tetragonal RbK3Na4S4 [I4mm, tetragonal] by r2SCAN -> maximum zone-centre vibrational frequency of the computational cell 243.9 cm-1, energy relative to the composition-weighted average of KNaS and RbNaS in their P4/nmm forms 2.727 meV per atom
orthorhombic SrPbHf2S4O2 [Imm2, orthorhombic] by MACE-MPA-0 (machine-learned potential) -> maximum zone-centre vibrational frequency of the computational cell 648.1 cm-1
monoclinic Ac2Lu2Te3S3 [Cm, monoclinic] by PBEsol -> maximum zone-centre vibrational frequency of the computational cell 295.8 cm-1, energy relative to the composition-weighted average of AcLuS3 and AcLuTe3 in their Cmcm forms 40.98 meV per atom
orthorhombic CdZn2SeTe2 [Imm2, orthorhombic] by PBEsol -> maximum zone-centre vibrational frequency of the computational cell 196.7 cm-1
monoclinic Bi4Se3STe2 [Pm, monoclinic] by HSE06+D3(BJ) -> maximum zone-centre vibrational frequency of the computational cell 228.8 cm-1, energy relative to the composition-weighted average of Bi2Se2Te and Bi2S2Te in their R-3m forms 0.800 meV per atom
monoclinic BiP3S6 [P21/m, monoclinic] by PET-MAD-S 1.6+D3(BJ) (machine-learned potential) -> maximum zone-centre vibrational frequency of the computational cell 500.4 cm-1
tetragonal CsLi2TaS4 [I-42m, tetragonal] by HSE06 -> maximum zone-centre vibrational frequency of the computational cell 440.5 cm-1
trigonal AlSeCl [P3m1, trigonal] by PET-OMAD-S+D3(BJ) (machine-learned potential) -> maximum zone-centre vibrational frequency of the computational cell 559.9 cm-1
TiSHBr [R3m] by rVV10 -> maximum zone-centre vibrational frequency of the computational cell 1163 cm-1
monoclinic Rb4K4Se3S [Pm, monoclinic] by HSE06 -> maximum zone-centre vibrational frequency of the computational cell 176.6 cm-1, energy relative to the composition-weighted average of RbKS and RbKSe in their Pnma forms 1.889 meV per atom
Cu2SnSb [P-6m2] by PET-OMat-S (machine-learned potential) -> maximum zone-centre vibrational frequency of the computational cell 217.0 cm-1
orthorhombic Cs2NaLiMn2Te4 [C222, orthorhombic] by LC-ωPBE (remark: not the ground state) -> maximum zone-centre vibrational frequency of the computational cell 346.4 cm-1, largest atomic spin magnetic moment 4.687 μ_B
TiGeO4 [I41/a] by PBEsol -> maximum zone-centre vibrational frequency of the computational cell 788.6 cm-1
monoclinic Sb2BiPTe2Se4 [Cm, monoclinic] by r2SCAN+D3(BJ) -> maximum zone-centre vibrational frequency of the computational cell 347.1 cm-1
monoclinic CuAgBi2O4 [C2/m, monoclinic] by HSE06 -> maximum zone-centre vibrational frequency of the computational cell 645.1 cm-1, energy relative to the composition-weighted average of CuBiO2 and AgBiO2 in their C2/m forms 0.537 meV per atom
orthorhombic Al4GaN3O3 [Pmm2, orthorhombic] by r2SCAN -> maximum zone-centre vibrational frequency of the computational cell 1025 cm-1, energy relative to the composition-weighted average of Al5N3O3 and Ga5N3O3 in their Pmm2 forms -40.36 meV per atom